Computed values

Q: What does r2SCAN+SOC give for hole-type charge carriers in hexagonal barium gallate [P6_322, no. 182] (remark: The holes are so heavy that they may hop rather than move in bands, which the calculation assumes)?
A: The thermopower at 900 K for a doping level of 1e+18 cm⁻³ is 925 uV/K, the thermopower at 900 K for a doping level of 1e+19 cm⁻³ is 727 uV/K, the thermopower at 900 K for a doping level of 1e+20 cm⁻³ is 529 uV/K and the thermopower at 900 K for a doping level of 1e+21 cm⁻³ is 331 uV/K.

Task: estimate the HSE06+SOC result for electron carriers in orthorhombic BaMo2O5(SeO3)2 [Cmc2_1, no. 36].
Answer: thermopower at 900 K for a doping level of 1e+18 cm⁻³ -730 uV/K, thermopower at 900 K for a doping level of 1e+19 cm⁻³ -532 uV/K, thermopower at 900 K for a doping level of 1e+20 cm⁻³ -333 uV/K and thermopower at 900 K for a doping level of 1e+21 cm⁻³ -132 uV/K

Task: estimate the HSE06+SOC result for holes in BiNbO4 [P-1].
Answer: thermopower at 900 K for a doping level of 1e+18 cm⁻³ 694 uV/K, thermopower at 900 K for a doping level of 1e+19 cm⁻³ 495 uV/K, thermopower at 900 K for a doping level of 1e+20 cm⁻³ 297 uV/K and thermopower at 900 K for a doping level of 1e+21 cm⁻³ 104 uV/K

Q: What does r2SCAN+SOC give for hole-type charge carriers in spinel Y2MgS4 [Fd-3m, no. 227]?
A: The thermopower at 900 K for a doping level of 1e+18 cm⁻³ is 767 uV/K, the thermopower at 900 K for a doping level of 1e+19 cm⁻³ is 569 uV/K, the thermopower at 900 K for a doping level of 1e+20 cm⁻³ is 372 uV/K and the thermopower at 900 K for a doping level of 1e+21 cm⁻³ is 185 uV/K.

Task: estimate the r2SCAN+SOC result for electron carriers in monoclinic SrSnS2 [P2_1/c, no. 14].
Answer: thermopower at 900 K for a doping level of 1e+18 cm⁻³ -631 uV/K, thermopower at 900 K for a doping level of 1e+19 cm⁻³ -433 uV/K, thermopower at 900 K for a doping level of 1e+20 cm⁻³ -243 uV/K and thermopower at 900 K for a doping level of 1e+21 cm⁻³ -96 uV/K

Q: What does HSE06+SOC give for electrons in BiIn2Te4 [P4/nnc]?
A: The thermopower at 900 K for a doping level of 1e+18 cm⁻³ is -251 uV/K, the thermopower at 900 K for a doping level of 1e+19 cm⁻³ is -518 uV/K, the thermopower at 900 K for a doping level of 1e+20 cm⁻³ is -327 uV/K and the thermopower at 900 K for a doping level of 1e+21 cm⁻³ is -124 uV/K.

Q: What does r2SCAN+SOC give for hole-type charge carriers in sulvanite copper niobium sulfide [P-43m, no. 215]?
A: The thermopower at 900 K for a doping level of 1e+18 cm⁻³ is 757 uV/K, the thermopower at 900 K for a doping level of 1e+19 cm⁻³ is 558 uV/K, the thermopower at 900 K for a doping level of 1e+20 cm⁻³ is 362 uV/K and the thermopower at 900 K for a doping level of 1e+21 cm⁻³ is 178 uV/K.

Task: estimate the HSE06+SOC result for electron carriers in monoclinic KHC3O2 [P2_1/c, no. 14] (remark: The electrons are so heavy that they may hop rather than move in bands, which the calculation assumes).
Answer: thermopower at 900 K for a doping level of 1e+18 cm⁻³ -787 uV/K, thermopower at 900 K for a doping level of 1e+19 cm⁻³ -589 uV/K, thermopower at 900 K for a doping level of 1e+20 cm⁻³ -390 uV/K and thermopower at 900 K for a doping level of 1e+21 cm⁻³ -185 uV/K

Q: What does r2SCAN+SOC give for electron carriers in orthorhombic CuIrSiS4 [Imma, no. 74]?
A: The thermopower at 900 K for a doping level of 1e+18 cm⁻³ is -613 uV/K, the thermopower at 900 K for a doping level of 1e+19 cm⁻³ is -419 uV/K, the thermopower at 900 K for a doping level of 1e+20 cm⁻³ is -247 uV/K and the thermopower at 900 K for a doping level of 1e+21 cm⁻³ is -132 uV/K.

Q: What does HSE06+SOC give for electron carriers in orthorhombic MgAlBO4 [Pnma, no. 62]?
A: The thermopower at 900 K for a doping level of 1e+18 cm⁻³ is -538 uV/K, the thermopower at 900 K for a doping level of 1e+19 cm⁻³ is -341 uV/K and the thermopower at 900 K for a doping level of 1e+20 cm⁻³ is -159 uV/K.

Task: estimate the r2SCAN+SOC result for hole-type charge carriers in orthorhombic BaZnOSe [Cmcm, no. 63].
Answer: thermopower at 900 K for a doping level of 1e+18 cm⁻³ 630 uV/K, thermopower at 900 K for a doping level of 1e+19 cm⁻³ 433 uV/K, thermopower at 900 K for a doping level of 1e+20 cm⁻³ 243 uV/K and thermopower at 900 K for a doping level of 1e+21 cm⁻³ 96 uV/K

Task: estimate the r2SCAN+SOC result for electrons in Ag2TeS [Cmc21] (remark: The undoped crystal's own electrons and holes change the coefficient by 10 μV/K or more up to 10²⁰ per cm³ at 300 K, up to 10²¹ at 600 K and up to 10²¹ at 900 K, and the second set's often at heavier doping and lower temperature too. Those values hang on the overlap, and on giving electrons and holes the same relaxation time. r2SCAN can close a real gap. HSE06 gives these bands no gap).
Answer: thermopower at 900 K for a doping level of 1e+18 cm⁻³ -37 uV/K, thermopower at 900 K for a doping level of 1e+19 cm⁻³ -37 uV/K, thermopower at 900 K for a doping level of 1e+20 cm⁻³ -40 uV/K and thermopower at 900 K for a doping level of 1e+21 cm⁻³ -45 uV/K